Simulation summary

Task: estimate the DFT (PBEsol) result for Mg2Rh2P (P4/mbm) (remark: doubtful: the cell is unstable against strain in DFT).
Answer: elastic constant C11 186.5 GPa, elastic constant C12 207.1 GPa, elastic constant C13 66.02 GPa, elastic constant C33 175.8 GPa and elastic constant C44 39.12 GPa

Q: What does PET-OMat-S (machine-learned potential) give for TiAgAu (I4mm)?
A: The elastic constant C11 is 141.4 GPa, the elastic constant C12 is 145.9 GPa, the elastic constant C13 is 94.65 GPa, the elastic constant C33 is 225.7 GPa and the elastic constant C44 is 64.79 GPa.

Q: What does DFT (PBEsol) give for LiBaIrH6 (F-43m)?
A: The elastic constant C11 is 66.15 GPa, the elastic constant C12 is 24.08 GPa and the elastic constant C44 is -394.4 GPa.

Task: estimate the HSE06 hybrid DFT result for HfRhIrSn (F-43m) (remark: doubtful: the cell is unstable against strain in DFT).
Answer: elastic constant C11 110.4 GPa, elastic constant C12 260.6 GPa and elastic constant C44 77.29 GPa

Q: What does MACE-MPA-0 (machine-learned potential) give for SrMg$_{2}$P$_{2}$ (I4/mmm)?
A: The elastic constant C11 is 112.7 GPa, the elastic constant C12 is 8.59 GPa, the elastic constant C13 is 21.79 GPa, the elastic constant C33 is 74.20 GPa and the elastic constant C44 is -4.92 GPa.

Q: What does SevenNet-0 (machine-learned potential) give for BaIrCl$_{6}$ (R-3m)?
A: The elastic constant C11 is 11.81 GPa, the elastic constant C12 is 13.67 GPa, the elastic constant C13 is 19.38 GPa, the elastic constant C33 is 65.95 GPa and the elastic constant C44 is 12.17 GPa.

Task: estimate the PET-OMat-S (machine-learned potential) result for LiYSe$_{2}$ (R3m).
Answer: elastic constant C11 84.28 GPa, elastic constant C12 23.53 GPa, elastic constant C13 11.89 GPa, elastic constant C33 79.20 GPa and elastic constant C44 -18.56 GPa

Q: What does HSE06 hybrid DFT give for MgTiPtIr (F-43m) (remark: doubtful: the cell is unstable against strain in DFT)?
A: The elastic constant C11 is 72.11 GPa, the elastic constant C12 is 257.5 GPa and the elastic constant C44 is 104.2 GPa.

Task: estimate the PET-OMAD-S (machine-learned potential) result for In2AuAg (Fm-3m) (remark: doubtful: the cell is unstable against strain in DFT).
Answer: elastic constant C11 66.47 GPa, elastic constant C12 78.06 GPa and elastic constant C44 -3.56 GPa

Q: What does PET-OMAD-S (machine-learned potential) give for lithium azide (R-3m) (remark: doubtful: the cell is unstable against strain in DFT)?
A: The elastic constant C11 is 48.19 GPa, the elastic constant C12 is 13.55 GPa, the elastic constant C13 is 16.63 GPa, the elastic constant C33 is 156.3 GPa and the elastic constant C44 is -18.09 GPa.

Q: What does HSE06 hybrid DFT give for RhPt$_{2}$Sn$_{2}$ (P-3m1) (remark: doubtful: the cell is unstable against strain in DFT)?
A: The elastic constant C11 is 164.8 GPa, the elastic constant C12 is 209.3 GPa, the elastic constant C13 is 84.69 GPa, the elastic constant C33 is 232.6 GPa and the elastic constant C44 is 20.25 GPa.

Task: estimate the PET-OMat-S (machine-learned potential) result for HfNbIn (I4mm) (remark: doubtful: the cell is unstable against strain in DFT).
Answer: elastic constant C11 135.3 GPa, elastic constant C12 140.2 GPa, elastic constant C13 84.01 GPa, elastic constant C33 158.2 GPa and elastic constant C44 76.09 GPa

Q: What does DFT (PBEsol) give for Ta$_{2}$NbWSe$_{6}$ (R3) (remark: doubtful: the cell is unstable against strain in DFT)?
A: The elastic constant C11 is 104.2 GPa, the elastic constant C12 is 135.9 GPa, the elastic constant C13 is 123.5 GPa, the elastic constant C33 is 192.5 GPa and the elastic constant C44 is 108.4 GPa.

Q: What does EAM (force field) give for ZrNiAgAl (P-6m2)?
A: The elastic constant C11 is 98.16 GPa, the elastic constant C12 is 105.4 GPa, the elastic constant C13 is 74.78 GPa, the elastic constant C33 is 166.8 GPa and the elastic constant C44 is 25.60 GPa.

Task: estimate the DFT (PBEsol) result for RbAgCl$_{2}$ (P4/nmm) (remark: doubtful: the cell is unstable against strain in DFT).
Answer: elastic constant C11 16.30 GPa, elastic constant C12 33.15 GPa, elastic constant C13 12.06 GPa, elastic constant C33 38.80 GPa and elastic constant C44 3.79 GPa

Task: estimate the MACE-MPA-0 (machine-learned potential) result for bismuth antimonate (I4$_{1}$/a) (remark: doubtful: the cell is unstable against strain in DFT).
Answer: elastic constant C11 187.5 GPa, elastic constant C12 131.7 GPa, elastic constant C13 78.27 GPa, elastic constant C33 148.5 GPa and elastic constant C44 25.69 GPa

Q: What does MACE-MPA-0 (machine-learned potential) give for In3GaNAs3 (R3m)?
A: The elastic constant C11 is 46.65 GPa, the elastic constant C12 is 82.68 GPa, the elastic constant C13 is 38.80 GPa, the elastic constant C33 is 117.4 GPa and the elastic constant C44 is 15.84 GPa.

Task: estimate the PET-OMAD-S (machine-learned potential) result for Ga$_{5}$PN$_{3}$Sb (R3m).
Answer: elastic constant C11 159.3 GPa, elastic constant C12 78.38 GPa, elastic constant C13 40.52 GPa, elastic constant C33 137.4 GPa and elastic constant C44 -11.21 GPa

Task: estimate the PET-MAD-S 1.6 (machine-learned potential) result for InB$_{4}$P$_{3}$As$_{2}$ (I-4m2).
Answer: elastic constant C11 236.1 GPa, elastic constant C12 17.05 GPa, elastic constant C13 40.67 GPa, elastic constant C33 102.5 GPa and elastic constant C44 -14.69 GPa

Q: What does PET-OMAD-S (machine-learned potential) give for TiRhIrIn (F-43m) (remark: doubtful: the cell is unstable against strain in DFT)?
A: The elastic constant C11 is 139.2 GPa, the elastic constant C12 is 235.6 GPa and the elastic constant C44 is 86.53 GPa.

Task: estimate the EAM (force field) result for Zr$_{4}$PdAg (I422).
Answer: elastic constant C11 119.5 GPa, elastic constant C12 144.1 GPa, elastic constant C13 106.1 GPa, elastic constant C33 165.3 GPa and elastic constant C44 32.43 GPa

Task: estimate the PET-OMAD-S (machine-learned potential) result for Ge$_{5}$C$_{3}$ (R3m).
Answer: elastic constant C11 224.7 GPa, elastic constant C12 82.48 GPa, elastic constant C13 22.15 GPa, elastic constant C33 115.4 GPa and elastic constant C44 -13.96 GPa

Task: estimate the PET-MAD-S 1.6 (machine-learned potential) result for ordered Rb$_{0.5}$Li$_{0.5}$Br (P4/nmm) (remark: doubtful: the cell is unstable against strain in DFT).
Answer: elastic constant C11 21.03 GPa, elastic constant C12 26.86 GPa, elastic constant C13 4.81 GPa, elastic constant C33 32.81 GPa and elastic constant C44 4.58 GPa

Task: estimate the MACE-MPA-0 (machine-learned potential) result for K2InGaS4 (I-4) (remark: doubtful: the cell is unstable against strain in DFT).
Answer: elastic constant C11 63.00 GPa, elastic constant C12 21.16 GPa, elastic constant C13 19.84 GPa, elastic constant C33 24.64 GPa and elastic constant C44 15.18 GPa

Q: What does DFT (PBEsol) give for LiPbSb (F-43m) (remark: doubtful: the cell is unstable against strain in DFT)?
A: The elastic constant C11 is 37.87 GPa, the elastic constant C12 is 31.19 GPa and the elastic constant C44 is -5.90 GPa.

Q: What does PET-MAD-S 1.6 (machine-learned potential) give for potassium hexafluorotantalate (Fm-3m)?
A: The elastic constant C11 is 48.42 GPa, the elastic constant C12 is 0.69 GPa and the elastic constant C44 is -2.34 GPa.

Task: estimate the PET-MAD-S 1.6+D3(BJ) (machine-learned potential) result for SrZnNBr (R-3m).
Answer: elastic constant C11 87.33 GPa, elastic constant C12 81.35 GPa, elastic constant C13 36.98 GPa, elastic constant C33 136.2 GPa and elastic constant C44 14.37 GPa

Q: What does PET-OMat-S (machine-learned potential) give for LaTi2Ge4 (I4/mmm)?
A: The elastic constant C11 is 104.8 GPa, the elastic constant C12 is 117.5 GPa, the elastic constant C13 is 52.55 GPa, the elastic constant C33 is 178.6 GPa and the elastic constant C44 is 30.04 GPa.

Task: estimate the MACE-MPA-0 (machine-learned potential) result for NbRuZn (P6$_{3}$/mmc) (remark: doubtful: the cell is unstable against strain in DFT).
Answer: elastic constant C11 230.1 GPa, elastic constant C12 242.2 GPa, elastic constant C13 109.3 GPa, elastic constant C33 370.5 GPa and elastic constant C44 11.75 GPa

Q: What does MACE-MPA-0 (machine-learned potential) give for NbIr$_{2}$ (I4/mmm) (remark: doubtful: the cell is unstable against strain in DFT)?
A: The elastic constant C11 is 227.8 GPa, the elastic constant C12 is 395.0 GPa, the elastic constant C13 is 201.4 GPa, the elastic constant C33 is 260.6 GPa and the elastic constant C44 is 61.22 GPa.

Task: estimate the DFT-LDA result for RuCuIr2 (Fm-3m) (remark: doubtful: the cell is unstable against strain in DFT).
Answer: elastic constant C11 170.8 GPa, elastic constant C12 377.9 GPa and elastic constant C44 111.8 GPa

Task: estimate the DFT (PBEsol) result for ordered Mg$_{0.5}$Hg$_{0.5}$F$_{2}$ (P4/mmm) (remark: doubtful: the cell is unstable against strain in DFT).
Answer: elastic constant C11 124.5 GPa, elastic constant C12 103.5 GPa, elastic constant C13 70.18 GPa, elastic constant C33 226.8 GPa and elastic constant C44 -135.3 GPa